1. Ge-III, -1.2% [110] uniaxial strain: GFN1-xTB (tight binding) strain energy Es 0.920 meV/atom, axial stress under uniaxial loading (tensile positive) -1.091 GPa
2. cubic perovskite NbSrO3 (Pm-3m), -0.5% [110] uniaxial strain: PET-OMAD-S (machine-learned potential) strain energy Es 0.175 meV/atom, axial stress under uniaxial loading (tensile positive) -0.851 GPa
3. HfVS4 (P-3m1), +2% biaxial strain in the (0001) plane, other dimensions held: PBE+D3(BJ) (remark: doubtful) strain energy Es 7.736 meV/atom
4. Mo2NbZrN4 (P2/m), (001)-plane biaxial strain: +1.5%: PET-OMat-S (machine-learned potential) strain energy Es 7.362 meV/atom, ⟨σ∥⟩ (tension positive) 6.946 GPa
5. CoNiSi2 (Pmn21), +3.38% shear strain between [001] and [010]: GFN1-xTB (tight binding) strain energy Es 4.514 meV/atom, shear component of the stress tensor 3.256 GPa
6. Al4Cu3LiO8 (C2), (010)-plane biaxial strain: -1.5%: rigid-ion Morse (force field) strain energy Es 3.802 meV/atom, ⟨σ∥⟩ (tension positive) -4.236 GPa
7. ZrAl4C4 (P-3m1), -3% strain along the [1-100] axis, no transverse cell relaxation: SevenNet-0 (machine-learned potential) strain energy Es 10.79 meV/atom, axial stress under uniaxial loading (tensile positive) -9.765 GPa
8. CuAu2Co (C2/m), (100)-plane biaxial strain: +2%: SevenNet-0 (machine-learned potential) strain energy Es 6.551 meV/atom, ⟨σ∥⟩ (tension positive) 3.116 GPa
9. Mg2Sn2STe3 (Pmmm), +4.5% biaxial strain in the (001) plane: SevenNet-l3i5 (machine-learned potential) strain energy Es 27.92 meV/atom, ⟨σ∥⟩ (tension positive) 3.421 GPa
10. TiZrO4 (Cm), -1.6% [010] uniaxial strain: rigid-ion Morse (force field) strain energy Es 2.895 meV/atom, axial stress under uniaxial loading (tensile positive) -4.083 GPa
11. Pt2SnSSe5, freestanding sheet, -0.5% in-plane uniaxial strain perpendicular to the shortest lattice vector: GGA-PBE strain energy Es 0.240 meV/atom, 2D uniaxial stress σ (positive in tension) -0.326 N/m
12. In5AlSb6 (Cm), -0.75% uniaxial strain along [010]: GGA-PBE strain energy Es 0.256 meV/atom, axial stress under uniaxial loading (tensile positive) -0.367 GPa
13. PtSSe, freestanding sheet, ε_biax = +2% in plane: MS2 strain energy Es 9.200 meV/atom, mean in-plane stress (σxx + σyy)/2 (negative in compression) 2.032 N/m
14. Co6WTa (P4/mmm), -3.6% equibiaxial strain in (001), other strain components zero: SevenNet-0 (machine-learned potential) strain energy Es 62.99 meV/atom, ⟨σ∥⟩ (tension positive) -26.26 GPa
15. CdI2-type HfS2, (0001)-plane biaxial strain: +1%: PBE+D3(BJ) strain energy Es 1.787 meV/atom, ⟨σ∥⟩ (tension positive) 1.635 GPa
16. scheelite NbLaO4, (001)-plane biaxial strain: +3%: MACE-MPA-0 (machine-learned potential) strain energy Es 16.13 meV/atom, ⟨σ∥⟩ (tension positive) 5.586 GPa
17. 4H-SiC, (0001)-plane biaxial strain: -2.4%: SevenNet-0 (machine-learned potential) strain energy Es 19.58 meV/atom, ⟨σ∥⟩ (tension positive) -13.07 GPa
18. MoW7 (P-4m2), -2% [110] uniaxial strain: GFN1-xTB (tight binding) strain energy Es 3.279 meV/atom, axial stress under uniaxial loading (tensile positive) -2.756 GPa
19. Ni2PdCo2 (R-3m), (0001)-plane biaxial strain: +2%: EAM (force field) strain energy Es 8.457 meV/atom, ⟨σ∥⟩ (tension positive) 5.384 GPa
20. Zr2SnPtS8 (C2/m), +1.2% biaxial strain in the (100) plane: GGA-PBE strain energy Es 1.484 meV/atom, ⟨σ∥⟩ (tension positive) 0.840 GPa
21. Ta2BaLi2O7 (I4/mmm), -1.5% [110] uniaxial strain: GGA-PBEsol strain energy Es 2.181 meV/atom, axial stress under uniaxial loading (tensile positive) -3.764 GPa
22. Zn4MgO5 (P3m1), +2% [1-100] uniaxial strain: PET-OMat-S (machine-learned potential) strain energy Es 1.934 meV/atom, axial stress under uniaxial loading (tensile positive) 2.549 GPa
23. Ga3Al2AsSb4 (Cm), -1% biaxial strain in the (001) plane: MACE-MPA-0+D3(BJ) (machine-learned potential) strain energy Es 1.498 meV/atom, ⟨σ∥⟩ (tension positive) -0.884 GPa
24. MnMg3O4 (Pm-3m), (001)-plane biaxial strain: -1%: PET-OMat-S (machine-learned potential) strain energy Es 1.753 meV/atom, ⟨σ∥⟩ (tension positive) -2.808 GPa
25. ZrHfGe2O8 (I-4), (001)-plane biaxial strain: +0.75%: SevenNet-0 (machine-learned potential) strain energy Es 1.514 meV/atom, ⟨σ∥⟩ (tension positive) 2.986 GPa
26. Sn2PbBaO6 (P4/mmm), +1% [100] uniaxial strain: GGA-PBEsol strain energy Es 0.893 meV/atom, axial stress under uniaxial loading (tensile positive) 2.255 GPa
27. GeBiSbTe4 (P2), +2.4% biaxial strain in the (001) plane: SevenNet-l3i5 (machine-learned potential) strain energy Es 3.648 meV/atom, ⟨σ∥⟩ (tension positive) 0.701 GPa
28. Zn4TeSSe2 (P3m1), +2% equibiaxial strain in (0001), other strain components zero: PET-OMAD-S (machine-learned potential) strain energy Es 7.654 meV/atom, ⟨σ∥⟩ (tension positive) 2.561 GPa
29. Nb4S3Se5 (P3m1), (0001)-plane biaxial strain: -1.5%: GFN1-xTB (tight binding) strain energy Es 2.483 meV/atom, ⟨σ∥⟩ (tension positive) -1.910 GPa
30. Ta2AgLaO7 (I-4m2), +1% [110] uniaxial strain: GGA-PBE strain energy Es 0.657 meV/atom, axial stress under uniaxial loading (tensile positive) 1.542 GPa
31. ScGe2SbS5 (P3m1), +2% biaxial strain in the (0001) plane: rev-vdW-DF2 strain energy Es 6.006 meV/atom, ⟨σ∥⟩ (tension positive) 2.286 GPa
32. θ-Al2O3, +1.5% [010] uniaxial strain: PET-OMAD-S+D3(BJ) (machine-learned potential) strain energy Es 2.249 meV/atom, axial stress under uniaxial loading (tensile positive) 5.104 GPa